1. Sn on Ga's site with added H near the interface of amorphous SiO2 on β-Ga2O3(-201), interface 1, 2.6 Å deep in β-Ga2O3: TASK (remark: one site in one model; shallow levels aren't counted; includes a wider rearrangement of the stack; its depth differs with its charge) stable charge state at EF = VBM of β-Ga2O3 2 e, most stable charge state q with Fermi level at the conduction-band minimum of β-Ga2O3 0.00 e
2. Al3Zr (space group I4/mmm), defect pair of an interstitial H atom and a Zr vacancy, D0_23 structure: r2SCAN + defect scattering theory (remark: not checked against measurements) isotropic average of the dilute-limit defect resistivity per at.% 39.5 μΩ cm per at.%, a-axis residual resistivity per atomic percent in the dilute limit 31.0 μΩ cm per at.%, dilute-limit defect resistivity per at.% for current along c 56.5 μΩ cm per at.%
3. oxidative addition Ru(C6H6)(g) + PH3(g) → RuH(C6H6)(PH2)(g): PW6B95-D3(BJ)//ωB97X-D3(BJ) (ωB97X-V for some structures) (remark: the same calculation in ωB97M-V missed its lab check on activation energies) enthalpy of the singlet transition state relative to the separated reactants at 298 K -110.5 kJ/mol
4. a-InGaZnO4 terminated by OH at an areal density of 6.9 nm⁻², band of the antisymmetric Ga-C stretch of CH3 bonded to Ga (one mode per cell) at the reacting site before the step O-GaMe2* + H2O → O-GaMe(OH)* + CH4 (earlier: GaMe3 binds at O-H and loses Me as CH4), in-plane cell area of 1.2 nm²: r2SCAN+rVV10 (remark: one small patch, and a learned potential made the glass) avg. bond length (stretching bonds) 1.955 Å, bond-projected interatomic force constant in Cartesian coordinates 12.3 eV/Å²
5. Hf adatom (single, isolated) on monolayer h-BN: HSE06//r2SCAN+rVV10 (remark: the same calculation in r2SCAN+rVV10 missed its lab check on barriers) minimum activation energy for surface diffusion by hopping 0.088 eV
6. bare monoclinic-phase ZrO2 (-111) substrate, surface Zr atom (bonded to 6 O, and to F of the adsorbate; 1.3 Å below the adsorbate-free surface's top heavy atom) beside reacted SiMe3F (split into C3H9Si (on O) and F (on Zr)), areal coverage of 0.75 per square nanometer: r2SCAN ΔSCF on r2SCAN+rVV10 geometries (remark: its lab check passed, but had no case like this; other products may be lower; less sure for a transition metal in a compound) Zr 3d5/2 chemical shift referenced to the substrate's own Zr 3d5/2 line 0.12 eV, initial-state part of BE(Zr 3d5/2) − BE(substrate Zr 3d5/2) -0.03 eV, relaxation contribution to the Zr 3d5/2 chemical shift with respect to the substrate peak 0.15 eV
7. a single Y adatom on Ir(100): transition-state theory on RPBE with r2SCAN+rVV10's prefactor (remark: the same calculation in r2SCAN+rVV10 missed its lab check on barriers) hopping rate per path in the easiest direction at 25 °C 16 s⁻¹, hopping rate per path in the easiest direction at 100 °C 2800 s⁻¹, hopping rate per path in the easiest direction at 250 °C 1e+06 s⁻¹, hopping rate per path in the easiest direction at 400 °C 2.6e+07 s⁻¹
8. reaction Cu(iPr-amd)* → Cu(CH3CH(CH2)NC(CH3)NCH(CH3)CH3)* + H* on Al-terminated θ-CuAl2(001) precovered with 1.1 iPr-amd per nm², 1.83 nm² cell, iPr-amd: N,N'-diisopropylacetamidinate: harmonic transition-state theory on r2SCAN+rVV10//rev-vdW-DF2 (remark: the same calculation in rev-vdW-DF2 missed its lab check on clean surfaces' barriers; may be too fast, as any rise to the separated fragments isn't counted) 200 °C forward rate constant, log10(k/s⁻¹) -3.5, 300 °C forward rate constant, log10(k/s⁻¹) -0.8, 400 °C forward rate constant, log10(k/s⁻¹) 1.2, log10 of the probability of reaction per impinging gas molecule at 300 °C, provided the layer does not block it 0.0
9. amorphous mixed oxide of indium, gallium and zinc in the atomic proportions 2:3:1, O atom (bonded to 2 In, 1 Ga and 1 Zn; 3.09 Å from the defect) at interstitial H (charge +1; as a hydroxyl; nearest metals Zn at 2.3 Å, Zn at 2.4 Å, Ga at 2.4 Å, Ga at 2.5 Å and In at 3.0 Å): r²SCAN (remark: such values missed their lab check; a learned potential made the glass) C_Q(¹⁷O) 2.31 MHz, η (EFG) 0.72
10. Ge(111), with one Br on each top Ge atom, etch step (*Ge)3GeBr + H(g) → (*Ge)2GeHBr + *Ge• (H• breaking the Ge-Ge back bond), 1.25 nm² cell: HSE06-D3(BJ)//r2SCAN+rVV10 (remark: its k-points omit Γ, so the gap may be too wide; the saddle may be that of another motion) calculated gap between the highest occupied and lowest unoccupied levels of the thin slab at the TS, including surface states 1.57 eV
11. bare Au(111) surface, ordered monolayer of the alkyne C12H5F17 (R-C≡CH → RCC* + ½ H2, R = 1H,1H,2H,2H-perfluorodecyl): rev-vdW-DF2 (remark: this kind of calculation missed its lab check; without the herringbone reconstruction) grafting density giving the lowest per-molecule energy (of 2.29, 2.75 and 3.43) 3.43 molecules/nm²
12. Ga-Zn-O in the amorphous phase (Ga:Zn at. ratio 1:1), O atom (bonded to 3 Ga and 1 Zn at 1.91 to 2.04 Å), undefected host, quenched structure no. 3: r²SCAN (remark: such values missed their lab check; a learned potential made the glass) C_Q(¹⁷O) 1.11 MHz, η (EFG) 0.48